Crystal & Space group & System & Functional & Number of unpaired non-4f electrons (q = +1) & Number of unpaired non-4f electrons (q = 0) & Number of unpaired non-4f electrons (q = -1) \\
\hline
HfZrO4 & P21 & Gd on Hf's site, an ordered alloy & r²SCAN & 0.0 & 1 & 0.0 \\